First-principles data

MS-B86bl predicts that BaMg2N2 (P-3m1) has a calculated band gap of 1.26 eV.

PBEsol gives Ca4P2ClI (R-3m) a calculated band gap of 1.42 eV.

DD-RSH-CAM predicts that SbI3Br2Cl6 (P-1) (under 4.5 GPa pressure) has a calculated band gap of 2.33 eV.

HSE06 gives Zn5MgTe2Se4 (Cm) a calculated band gap of 1.75 eV.

HSE06 gives lonsdaleite germanium (sheared by +4.5% between the [0001] and [11-20] axes) a calculated band gap of 0.21 eV.

Measurements on unstrained CaO (Fm-3m) find a band gap of 7.03 eV. PBEsol0 gives rocksalt calcia (Fm-3m) (-1% equibiaxial strain in (110)) a calculated band gap of 5.91 eV.

HISS gives La2NaC3O9F (P-6m2) a calculated band gap of 7.05 eV.

LDA predicts that YLaGeSe (R3m) has a calculated band gap of 0.00 eV.

HSE06 predicts that AlGaZnSeTe3 (P1) (in the ZnInAlSeTe3 lattice) has a calculated band gap of 2.18 eV.

PBEsol gives KBiO2 (C2/c) (+1% biaxial strain in the (010) plane) a calculated band gap of 1.68 eV.

r²SCAN+rVV10 predicts that Ga2IrCu (Fm-3m) (in the LiIrGa2 lattice) has a calculated band gap of 0.00 eV.

DD-RSH-CAM gives Al4ScAs5 (I-4) a calculated band gap of 2.50 eV.